DFT results

[r²SCAN] Co9P (No. 155): largest atomic moment = 2.00 μB, magnetisation = 1.68 T, size of the spin polarisation at Fermi level = 65 %, lead of parallel spins over the best other order = 183 meV per magnetic atom
[r2SCAN+U] Cs4NiO5 (No. 2) (remark: the magnetic order is undecided): largest atomic moment = 0.81 μB, magnetisation = 0.00 T, lead of parallel spins over the best other order = -1 meV per magnetic atom
[r²SCAN] CrMgNb2O6 (No. 146): largest atomic moment = 2.09 μB, magnetisation = 0.00 T, size of the spin polarisation at Fermi level = 100 %, lead of parallel spins over the best other order = 17 meV per magnetic atom
[r2SCAN+U] SmMoO3 (Pnma) (remark: 4f moments left out): largest atomic moment = 1.68 μB, magnetisation = 0.00 T, lead of parallel spins over the best other order = -67 meV per magnetic atom